Simulation summary

| compound | space group | case | theory | remark | result |
|---|---|---|---|---|---|
| In2Au5Sb2(10-11) surface | P-3m1, trigonal | film thickness 13.7 Å | BEEF-vdW | - | work function φ 4.7 eV |
| zircon-type VGdO4 | - | - | mTASK | - | maximum atom-resolved spin moment 6.775 μ_B |
| AlGa3BAs5(100) surface | Imm2, orthorhombic | film thickness 5.8 Å | r2SCAN | - | surface energy σ 0.8 J m⁻² |
| MgAg6Bi | P-6m2 | Li substituting for Mg, 1 in 6 | r²SCAN+SOC | - | DOS within ~0.4 eV of E_F 0.300 states/eV per atom |
| AlTiRh3Ir3 | Fmmm, orthorhombic | - | LDA | - | computed E_g 0.0 eV |
| Ru4Co5 | I4/mmm | - | PBEsol | - | ΔH_f 0.1 eV per atom |
| SrMg4La5 | P4/mmm | - | HSE06 | - | DOS within ~0.4 eV of E_F 0.916 states/eV per atom |
| KCsCl2F2 | I4mm, tetragonal | - | optB88-vdW | - | computed maximum gap around the Fermi energy 2.880 eV; computed electronic gap between occupied and empty levels 2.880 eV |
| ZnCd3STeSe2 | Amm2, orthorhombic | - | HSE06 | - | electron effective mass 0.12 m₀ |
| In3Al5N8 | Cm | Mg substituting for Al (site 4 of 5), 1 in 10 | HLE17 | - | maximum atom-resolved spin moment 0.181 μ_B |
| TiHf3P4 | P3m1, trigonal | - | PBEsol | - | elastic modulus C33 270.8 GPa; elastic modulus C44 145.8 GPa; Voigt-Reuss-Hill Poisson ratio ν_VRH 0.248; polycrystalline longitudinal sound velocity 5.637 km s⁻¹; transverse sound velocity v_t of the polycrystalline aggregate 3.265 km s⁻¹; Debye temperature from elastic wave velocities 420.4 K |
| InAuYb(10-10) surface | P-62m, hexagonal | film thickness 6.7 Å | HSE06 | - | computed E_g 0.0 eV |
| Zn4Pt2Ba | P4_2/mnm, tetragonal | - | PBEsol | - | volume 18 A^3/atom |
| Ir4In2EuGe4(001) surface | I-42m, tetragonal | film thickness 8.7 Å | PBEsol | - | surface energy σ 1.8 J m⁻² |
| TaCuAl6 | P4/mmm | neutral Al vacancy (next to 8 Al and 4 Ta), 32-atom cell | r2SCAN | - | mean outward NN displacement Δr around the defect -0.027 Å; maximum host-atom displacement 0.059 Å |
| Sn2GeS2Se4 | - | sheet | MS2 | - | conduction band minimum below the vacuum level 5.4 eV |
| Ag2SrGeSi(100) surface | I4mm, tetragonal | film thickness 6.6 Å | LDA | - | work function φ 4.1 eV |
| Bi3TeSe3(010) surface | P2_1/m, monoclinic | film thickness 10.1 Å | MACE-MPA-0 (machine-learned potential) | - | surface energy σ 0.2 J m⁻² |
| CrK3O8 | I-42m, tetragonal | Cs_K center (12-fold site), site fraction 1/6 | PBEsol | - | net spin magnetic moment per cell 2 μ_B; maximum atom-resolved spin moment 0.983 μ_B |
| Sn3Ge8Si | Pmm2, orthorhombic | In_Sn center (next to 2 Si and 2 Sn), site fraction 1/12 | BEEF-vdW | doubtful: it includes the strain energy of another functional's geometry | ΔE_sub 0.1 eV |
| Ti2Ba2O5 | P4/mmm, tetragonal | - | PBEsol+DMFT | - | largest persistent d-electron local moment in the paramagnet 0.226 μ_B; largest instantaneous d-shell magnetic moment 1.313 μ_B |
| AgYSe2(11-20) surface | P-3m1, trigonal | film thickness 8.0 Å | r2SCAN | - | computed direct gap E_g,dir 2.049 eV |
| Pd9TiTe2 | P4/mmm, tetragonal | Ti_Te^0 center, 24 atoms per supercell, pure elements as reference | HSE06 | doubtful: it includes the strain energy of another functional's geometry | E_form -1.4 eV |
| YB4 | P4/mbm | Cd substituting for Y, 1 in 8 | LDA | - | DOS within ~0.4 eV of E_F 0.127 states/eV per atom |
| ZrCu2S3(001) surface | C2/m, monoclinic | film thickness 19.2 Å | HSE06 | - | avg. NN distance r_NN 2.317 Å; separation of the film's two opposite outermost atomic planes 18.47 Å; smallest interatomic separation 2.242 Å |
| PtSeTe(010) surface | P2_1/m, monoclinic | film thickness 7.8 Å | r2SCAN | - | DOS within ~0.2 eV of E_F 0.566 states/eV per atom |
| Bi2Sb2STe5 | Cm, monoclinic | ultrathin sheet, 2-layer slab | r²SCAN+D3(BJ) | - | avg. NN distance r_NN 2.943 Å; thickness d from the bottommost to the topmost atom 17.85 Å; average spacing between adjacent layers 10.38 Å |
| OsSi2(110) surface | Cmce, orthorhombic | film thickness 9.5 Å | HISS | doubtful: it includes the strain energy of another functional's geometry | surface energy σ 2.0 J m⁻² |
| PbSr4Se5(100) surface | I4/m, tetragonal | film thickness 9.8 Å | HISS+SOC | - | valence band maximum below the vacuum level 4.7 eV |
| TlSe-type InGaSe2 | I4/mcm | (100) surface, 12.1 Å film | LDA | - | work function φ 5.0 eV |
| OsAl2 | I4/mmm | (101) surface, 8.9 Å film | TASK | - | work function φ 4.3 eV |
| laitakarite (Bi4Se3) | - | Fe_Bi center (3-fold site), 6.25% Fe doping | r²SCAN+rVV10 | doubtful: the moment doesn't fit the electron count, so bands are partly filled on this k-mesh | computed electronic gap between occupied and empty levels 0.000 eV |